DFT results

Compound; Symmetry; Case; Method; Remark; Result
TaNbN; P4/nmm; V_Ta× defect, 24-atom cell; PBE; -; electronic DOS in a window of about ±0.4 eV centered on the Fermi energy 0.668 states/eV per atom
rock salt lead(II) sulfide; -; (001) surface plane, 14.7 Å film; PBEsol; -; "average nearest-neighbor distance ⟨d_NN⟩ 2.817 angstrom; vertical distance between the film's topmost and bottommost nuclei 11.59 angstrom; shortest nearest-neighbor distance 2.778 angstrom"
CaHfNi2C2; P-4m2; Ni_C× defect, 24-atom cell; LDA; -; electronic DOS in a window of about ±0.4 eV centered on the Fermi energy 0.538 states/eV per atom
L10 NiCu; -; (110) surface plane, 7.0 Å film; PBEsol; -; electronic DOS in a window of about ±0.2 eV centered on the Fermi energy 1.643 states/eV per atom
ordered Zr0.4Ti0.6N; C2/m; V_N× defect (next to 2 Ti and 4 Zr), 30-atom cell; r²SCAN; -; "mean outward relaxation of the nearest neighbours around the defect 0.039 angstrom; maximum displacement of a host atom from its unrelaxed position 0.061 angstrom"
ThHg2; P63/mmc; (11-20) surface, 9.7 Å film; PBEsol; -; surface energy σ 1.20 J m⁻²
NaCrSe2; R-3m; (11-20) surface plane, 7.6 Å film; PBE; -; IP 4.16 eV
rock salt scandium nitride; -; (110) surface plane, 8.0 Å film; LDA; doubtful: it includes the strain energy of another functional's geometry; surface energy σ 3.22 J m⁻²